Calculated properties

| Compound | Symmetry | Functional | ΔE(VB1–VB2) [eV] |
|---|---|---|---|
| TlZnInS3 | P2_1/m | r2SCAN+rVV10 | 0.03 |
| TlVTeO6 | P312 | r2SCAN | 1.53 |
| La2HfN2Se2 | I4/mmm | r2SCAN | 0.00 |
| PtSnTe | P2_13 | r2SCAN | 0.44 |
| Rb2Ce2MgSe6 | C2/m | r2SCAN+rVV10 | 0.00 |
| LaGaTe2 | P21/m | r2SCAN+rVV10 | 0.20 |
| C14H16N2O2 | P21 | r2SCAN+rVV10 | 0.00 |
| La2MgTe4 | I-42d | r2SCAN+rVV10 | 0.00 |
| chalcopyrite LiInTe2 | I-42d | r2SCAN+rVV10 | 0.01 |
| PbInGaF6 | P312 | r2SCAN | 1.32 |
| RbPHS3 | C2/m | r2SCAN | 0.22 |
| YScNi2Sb2 | Pm | r2SCAN | 0.00 |